Computed values

Q: What does r²SCAN+rVV10 on rescaled rev-vdW-DF2 geometries give for a single Mo-for-Ti substitution 4.0 Å under the terminating Al plane of Al3Ti(110) (remark: the same calculation in rev-vdW-DF2 missed its lab check on pure metals)?
A: The substitution energy E_sub (Mo on the Ti site, elemental solid reference states) is 0.11 eV.

Task: estimate the ωB97M-V/SMD//B3LYP-D4 with no outer waters result for the displacement of one H2O from aqueous [Ru(H2O)6]³⁺ by C4H2O4²⁻ to form [Ru(C4H3O4)(OH)(H2O)4]⁺ (ligand, in any protonation state: maleate) (remark: this method missed its lab check; the method's mean absolute error on like measurements is 8.1 log units).
Answer: log10 of the stability constant at 25 °C 24.6 and standard-state reaction Gibbs free energy (25 °C) -140.4 kJ mol⁻¹

Q: What does LAK on r²SCAN geometries give for a Zn atom (neighbours O at 1.92, 1.96, 2.11 and 2.20 Å; nearest metal Ga at 2.78 Å; 2.53 Å from the defect) at interstitial H (charge +1; as a hydroxyl; nearest metals Zn at 2.4 Å, Zn at 2.5 Å, Zn at 2.5 Å, In at 2.7 Å and Ga at 2.9 Å) in amorphous InGaZnO4 (remark: such values missed their lab check; a learned potential made the glass)?
A: The C_Q (e²qQ/h) of ⁶⁷Zn is 30.5 MHz and the quadrupolar asymmetry is 0.76.

Q: What does transition-state theory on rev-vdW-DF2 give for a single N adatom on bare tetragonal W2N(001), of the β-Mo2N type (remark: the same calculation in r2SCAN+rVV10 missed its lab check on barriers; the adatom is metastable, as it's lower once it enters or rearranges the surface; the surface is metastable, as it has a lower form)?
A: The single-path hopping rate in the second most favourable direction at 25 °C is 8.9e-07 s⁻¹, the single-path hopping rate in the second most favourable direction at 100 °C is 0.0062 s⁻¹, the single-path hopping rate in the second most favourable direction at 250 °C is 150 s⁻¹ and the single-path hopping rate in the second most favourable direction at 400 °C is 39000 s⁻¹.

Task: estimate the rev-vdW-DF2 result for the elementary step Mo(cyclo[CCHCHCHCHCH])(ads) → Mo(ads) + cyclo[CCHCHCHCHCH](ads) on the Mo(110) surface.
Answer: breaking Mo-C bond distance at the TS 2.63 Å, ν_imag of the transition state (magnitude, slab frozen) 4 cm^-1, total net Bader charge of the adsorbed species in the TS geometry -1.04 e and zero-point energy correction to the forward activation energy -0.01 eV

Q: What does r²SCAN-D4//PBE0-D3(BJ) give for the gas-phase reaction Ga(CH2Ph)Cl2 → GaCl2 + CH2Ph (remark: not checked against measurements)?
A: The reaction enthalpy for bond cleavage at 298 K is 232.0 kJ mol⁻¹.

Task: estimate the r²SCAN ΔSCF on r²SCAN+rVV10 geometries result for a surface Ru atom (bonded to 6 Al and 4 Ru, and to Cl of the adsorbate; 0.1 Å above the adsorbate-free surface's top heavy atom; one of 2 alike) beside reacted AlMeCl2 (split into CH3AlCl (on Ru) and Cl (on Al and Ru)) on bare RuAl(110) (coverage 1.00 per nm²) (remark: its lab check passed, but had no case like this; its calibration, in a metal, may not carry over; other products may be lower).
Answer: Ru 3d5/2 core-level binding energy relative to EF (calibrated against one experimental peak) 278.62 eV

Q: What does optB88-vdW//rev-vdW-DF2 give for the reaction AlH3(N(CH3)3)* → AlH2(N(CH3)3)* + H* on Ru(0001) precovered with 13.8 Al per nm² (surface cell area 1.02 nm²) (remark: the same calculation in rev-vdW-DF2 missed its lab check on clean surfaces' barriers; an adsorbed state may be short-lived; the surface itself rearranges; no saddle, as the path falls straight to the products; further bonds break past the saddle)?
A: The E_max(proposed path) − E(adsorbed reactant) is 0.17 eV.

Q: What does RPBE give for the Ag_Ni substitutional defect at the (110) twin boundary in MnP-type NiSi (one impurity atom per 0.68 nm²) (remark: not checked against measurements)?
A: The E_seg at the most stable segregation site, relative to a substitutional site in bulk NiSi (negative if bound) is -0.37 eV.

Q: What does ωB97M-V/SMD//B3LYP-D4 with no outer waters give for [Si(C3H3O4)(OH)3] in water (tetrahedral, singlet, ligand bound by 1 carboxyl O, protonated at carboxyl O; ligand, in any protonation state: malonate)?
A: The intrinsic atomic orbital (IAO) charge of the Si atom is 1.97 e, the intrinsic atomic orbital charge on the malonate ligand is -0.55 e, the average OH ligand charge (IAO) is -0.47 e and the max q_IAO(H) is 0.434 e.

Q: What does ωB97X-D3(BJ) give for gaseous CuCl2 (name: copper dichloride)?
A: The E_ZPE is 0.064 eV.

Task: estimate the GGA-PBEsol result for the band of the C-H stretch of CH3 bonded to N (mixed with the antisymmetric C-H stretch of CH3 bonded to N; the 2nd highest in wavenumber of 3 such; 3 modes per cell) at the reacting site after the step N-H* + Hf(NMe2)4 → N-Hf(NMe2)3* + HNMe2 on β-Si3N4(0001) with NH2 and NH coverages of 6.0 and 6.0 nm⁻² (cell area 1.5 nm²) (remark: the product may have lower forms).
Answer: bond length averaged over the stretching bonds 1.114 Å

Q: What does ωB97M-V//r²SCAN+rVV10 give for the reaction O-H* + HfCp(NMe2)3 → O-Hf(C5H5)(NMe2)2* + HNMe2 (HfCp(NMe2)3 = (cyclopentadienyl)tris(dimethylamido)hafnium) at a full inhibitor layer of butanoic acid (bound by nPrCOOH + OH* → C4H7O2* + H2O; 3.4 per nm²) on a-SiO2 slab with 4.1 surface OH per nm² (1.45 nm² supercell) (remark: not checked against measurements; from a constrained structure, not a true saddle; one patch of a glass that a learned potential made; the slab has a lower form)?
A: The apparent barrier (transition state vs. separated reactants) is -0.19 eV, the transition-state energy relative to the adsorbed state is 0.78 eV and the ΔETS, inhibited minus uninhibited surface, each at its best site is 1.52 eV.

Q: What does r²SCAN with spin–orbit coupling + Boltzmann transport with a constant mean free path give for BaCu8As4 in #87 (cell and coordinates from the r²SCAN meta-GGA) (remark: the same calculation in r2SCAN missed its lab check; so anisotropic that a polycrystal's value can lie far from the mean)?
A: The ordinary low-field Hall coefficient RH for B ∥ a at 295 K (negative for electrons) is 4.30 ×10⁻¹⁰ m³/C, the weak-field ordinary Hall constant at 295 K for a c-axis field (positive if hole-like) is 3.94 ×10⁻¹⁰ m³/C and the ordinary Hall coefficient R0 in the weak-field limit at 295 K, averaged over directions (negative for electron-like carriers) is 4.18 ×10⁻¹⁰ m³/C.

Task: estimate the LDA result for TiO2 (anatase, 8 f.u.) with Ti partially replaced by 2 Al and 1 Mo (lowest-energy configuration found, zero stress, space group Cm, ideal anatase axes with a ≤ b) (remark: the same calculation in PBEsol on the r2SCAN+rVV10 structure missed its lab check).
Answer: aa component of the electronic dielectric tensor 5.97, b-axis optical permittivity 5.96 and cc component of the high-frequency dielectric tensor ε∞ 5.73

Task: estimate the B3LYP-D4/C-PCM with no outer waters result for [CoF3(OH)]2- in aqueous media (tetrahedral, quartet).
Answer: length of the shortest Co–F bond 1.957 Å, longest bonded Co–F distance 1.967 Å and r(Co-OH) 1.961 Å

Q: What does r²SCAN+rVV10//rev-vdW-DF2 give for CH3NH(ads) → CH3N(ads) + H(ads) on Si-terminated CoSi2(111) (remark: the same calculation in rev-vdW-DF2 missed its lab check)?
A: The Ea from the adsorbed reactant is 1.58 eV.

Q: What does PBE0-D3(BJ) give for the gas-phase reaction Cu(nacnac)(CO) → Cu(nacnac) + CO (nacnac: N,N'-dimethyl-2,4-pentanediiminato)?
A: The interatomic distance from copper to the carbon atom of the leaving ligand in the reactant is 1.768 Å, the total WMBO to the leaving ligand is 0.74, the relaxed stretching force constant of the bond being broken is 272 N/m, the Σq_Bader over the atoms of the leaving ligand, reactant state is -0.17 e and the De to unrelaxed fragments is 181 kJ mol⁻¹.

Task: estimate the r²SCAN+rVV10 result for an individual Ru atom on the (110) surface of Ag (remark: this method missed its lab check on metal adatoms; one such structure, met by chance).
Answer: adsorption energy of the atom from vacuum, after it has incorporated into or reconstructed the surface -3.810 eV

Q: What does B3LYP-D4/C-PCM give for the aqueous cleavage of the Si-O bond of Si(CH3)3-OSi(OH)3 (a cluster model of a silylated oxide or low-k film) by two HF (microsolvated by 3 additional H2O, c(preassociated etchant) = 1 mol/L, direct path without an adduct) (remark: this method missed its lab check)?
A: The Gibbs free energy rise ΔG (25 °C, between the two barrier-defining points of ωB97M-V) is 104.6 kJ mol⁻¹.

Q: What does r²SCAN-D4//ωB97X-D3(BJ) give for the gas-phase dissociative electron attachment e⁻ + Ru(Me-amd)(CO)2 → Ru(CO)2⁻ + Me-amd (Me-amd: N,N'-dimethylacetamidinato) (remark: not checked against measurements)?
A: The thermochemical threshold at 0 K is 2.41 eV.

Q: What does LC-ωPBE-D3(BJ)/SMD//B3LYP-D4 give for the aqueous cleavage of the Ga-Sb bond of GaCl2(H2O)-SbH2 (a cluster model of GaSb) by HCl (3 further explicit waters, etchant at 1 mol/L, its parts already together, a path on which the metal first binds the new group) (remark: this method missed its lab check; the metal has fewer neighbors than in many solids, so may react far more easily than its film; the metal may hold too few waters; ωB97M-V's barriers on metals are below measured ones)?
A: The free energy of activation ΔG_act (25 °C, max. rise from reactants or any prior minimum) is 54.8 kJ mol⁻¹ and the log10 of the Eyring rate constant per bond (s⁻¹) at 25 °C and 1 M preassociated etchant is 3.2.

Task: estimate the PBEsol on HSE06 geometries result for F on C's site in 4H-SiC in P63mc (4H polytype, charge 0, spin 1/2, on the quasi-cubic site of C, about Cs symmetry, nucleus: Si with 4 C at 1.89 to 1.90 Å, 2.65 Å from the atom with the most spin, mean of 2 alike) (remark: the isotropic part lacks core polarization).
Answer: ²⁹Si Fermi contact term -14.1 MHz and anisotropic ²⁹Si hyperfine constant b (A∥ = a + 2b) -1.82 MHz

Q: What does ωB97X-D3(BJ) give for the product complex of the gas-phase ligand exchange MoCl4 + Al(N(CH3)2)3 → Mo(N(CH3)2)Cl3 + Al(N(CH3)2)2Cl (S = 1)?
A: The Al–Cl distance (bond formed in the reaction) is 2.13 Å and the MBO(Al–Cl) for the bond formed during the reaction is 1.16.

Task: estimate the RPBE//rev-vdW-DF2 result for the reaction Co(iPr-amd)2* → Co(iPr-amd)* + iPr-amd* on Al/Co-terminated CoAl(110) (iPr-amd: N,N'-diisopropylacetamidinate) (remark: the saddle has no imaginary mode on a rigid slab; the program warned about an electronic state; may be bound too weakly, as this method favours another spin; DFT didn't follow the whole path).
Answer: ETS − E(gas-phase reactant) 2.15 eV

Q: What does HSE06-D3(BJ)//r²SCAN+rVV10 give for tetrakis(dimethylamido)hafnium adsorbed on hydroxylated m-ZrO2(-111) with 4.5 bridging OH/nm² (1.33 nm² supercell) (remark: not checked against measurements; includes a rearrangement of the surface)?
A: The E_ads of the molecule (negative = bound) is -3.18 eV.

Task: estimate the harmonic transition-state theory on r²SCAN+rVV10//rev-vdW-DF2 result for the reaction CHCHNH2* → CHCHNH* + H* on Si-terminated NiSi2(111) (remark: the same calculation in rev-vdW-DF2 missed its lab check on barriers).
Answer: log10 kf(200 °C) in s⁻¹ 4.8, log10 kf(300 °C) in s⁻¹ 5.9, log10 kf(400 °C) in s⁻¹ 6.8 and common logarithm of the rate constant of the back reaction in s⁻¹ per site, at 300 °C and unit coverages 1.3

Task: estimate the r²SCAN result for lithium metatantalate (LiTaO3) in #161 (LiNbO3-type, uniaxial tension along [0001], other stress components relaxed).
Answer: min. phonon freq. (10% tensile strain, small-supercell q-points, excl. Γ acoustic modes, imaginary if < 0) 3.09 THz and min. phonon freq. (12.5% tensile strain, small-supercell q-points, excl. Γ acoustic modes, imaginary if < 0) 2.79 THz

Task: estimate the r²SCAN-D4//ωB97X-D3(BJ) result for gas-phase negative ion formation via e⁻ + TaH2Cl → TaHCl⁻ + H (remark: not checked against measurements; a ground state's spin is unsure).
Answer: thermochemical threshold at 0 K 2.11 eV

Q: What does B2GP-PLYP-D3(BJ)//ωB97X-D3(BJ) give for electron-impact ion-pair formation from gas-phase IrH2 giving IrH⁺ and H⁻ (remark: not checked against measurements)?
A: The thermochemical threshold at 0 K is 11.31 eV.

Q: What does r²SCAN+rVV10 give for the ligand transfer F* + Si(CH3)4 → CH3* + SiF(CH3)3, which hands CH3 to a top Al atom (originally bonded to 2 O and 2 F) on F-covered amorphous Al2O3 (7.2 F atoms/nm²) (1.11 nm² surface cell) (remark: one patch of a glass that a learned potential made; the product has a lower form; the surface is metastable, as it has a lower form)?
A: The ΔZPE of reaction (separated reactants → separated products) is -0.01 eV.

Task: estimate the HSE06-D3(BJ)//r²SCAN+rVV10 result for the reaction H2O(g) → OH* + H* (dissociative adsorption) at neighbouring atoms of two dimers in one row (bare Si and bare Si) on clean Si(001)-2×1 (2.36 nm² cell) (remark: not checked against measurements).
Answer: adsorption energy before reaction (negative if bound) -0.89 eV